With PBEsol on r2SCAN geometries, we obtain for vacancy-mediated migration of Sn in Re (P63/mmc) (substitutional on the Re site, paired with V_Re) (remark: the same calculation in r2SCAN missed its lab check on differences between solutes) an activation energy for diffusion including vacancy formation, thermal equilibrium vacancies of 4.95 eV and a Q at fixed vacancy concentration of 1.46 eV.

Calculations on molybdenum diffusion along the CSL heterointerface of Cu(111) and β-phase Si3N4(0001) (near-coincidence 9:1 cell, rotated through 0°, Si3N4 layer under -0.3% and -0.3% in-plane strain) with RPBE (remark: the same calculation in r2SCAN missed its lab check; an idealized interface) yield a diffusion activation energy along [-101], including any defect formation of 1.70 eV, a diffusion activation energy along [1-21], including any defect formation of 1.70 eV, an activation energy difference relative to bulk diffusion, along the easiest direction of -0.17 eV and a Q_gb − Q_v + E_seg (minimum over directions, E_seg < 0 for segregation) of -0.80 eV.

With a collision-limit estimate on ωB97M-V//PBE0-D3(BJ), we obtain for the gas-phase reaction LaCp2(OH) → LaCp2 + OH (remark: not checked against measurements) an upper bound on log10(k∞/s⁻¹) at 200 °C of -40.8, an upper bound on log10(k∞/s⁻¹) at 300 °C of -30.6 and an upper bound on log10(k∞/s⁻¹) at 400 °C of -23.5.

Calculations on the reaction SiH2Cl* → SiHCl* + H* (decomposition of an adsorbed fragment; the group's H moves to a surface Ge atom that is three or more bonds from its site, and its Si atom bonds to a surface Ge atom that is two bonds from its site) at the two atoms of one dimer (Ge-SiH2Cl and Ge-Cl) on otherwise clean Ge(001)-2×1 with an in-plane strain of −1.5% (slab model with a 2.48 nm² lateral cell) with HSE06-D3(BJ)//r2SCAN+rVV10 (remark: not checked against measurements; the reference surface relaxed to a lower form; the surface rearranged as it relaxed) yield a best-site reaction energy to the product, among the sites sampled of -0.19 eV.

Calculations on S at the coincidence interface of Cu(111) with Mo(110) (one solute atom per 1.11 nm², matched at 10:8 surface cells, rotated by 5.3°, Mo strained by 0.3% and -1.7%) with PBEsol (remark: the same calculation in r2SCAN missed its lab check; an idealized interface, with no sites tried inside the Mo; the conductor would break within itself first) yield a Rice-Wang strengthening energy per solute atom (positive = strengthening, negative = embrittling), solute remaining on the Mo surface of -3.03 eV.

Calculations on a Ta atom (bonded to 5 N at 1.90 to 2.42 Å; 1.9 Å from the defect's centre; in the electrode's outer plane) at an O vacancy (2.0 Å into the amorphous HfO2 from the electrode's outer plane) in a stack of TaN(001)/a-HfO2/TaN(001) MIM structure with 4.8 added oxygen atoms per nm² with r2SCAN ΔSCF (remark: atoms' shifts narrowly missed their lab check; one small model of the interface; the stack has a lower, rebuilt form; includes a wider rearrangement of the stack; atoms move off their sites) yield a ΔE_B(Ta 4f) relative to TaF5 vapor (solid referred to the Fermi level, vapor to the vacuum level) of -11.69 eV and a Ta 4f BE shift vs. the mean BE inside the defect-free electrode of 0.17 eV.

Calculations on gaseous IrF5 (name: iridium pentafluoride) with G0W0@ωB97X-D3(BJ)//ωB97X-D3(BJ) (remark: not checked against measurements) yield a binding energy of occupied level 1 counted down from the HOMO, degenerate levels counted once of 12.1 eV, a binding energy of occupied level 2 counted down from the HOMO, degenerate levels counted once of 12.8 eV, a binding energy of occupied level 3 counted down from the HOMO, degenerate levels counted once of 13.2 eV, a binding energy of occupied level 4 counted down from the HOMO, degenerate levels counted once of 14.5 eV, a binding energy of occupied level 5 counted down from the HOMO, degenerate levels counted once of 15.3 eV and a binding energy of occupied level 6 counted down from the HOMO, degenerate levels counted once of 15.7 eV.

Calculations on near-surface N diffusion into the Sc-terminated ScSi(010) slab (axes c < a < b, 10.3×10¹⁴ N atoms/cm² adlayer (6 per cell), weakest-bound atom, others on the surface, most stable surface site → most stable site ≤ 2.15 Å deep) with BEEF-vdW + harmonic transition-state theory on rescaled rev-vdW-DF2 geometries and vibrations (remark: not checked against measurements) yield a decimal logarithm of the rate constant k in reciprocal seconds at 200 °C of -4.2, a decimal logarithm of the rate constant k in reciprocal seconds at 300 °C of -1.2 and a decimal logarithm of the rate constant k in reciprocal seconds at 400 °C of 0.9.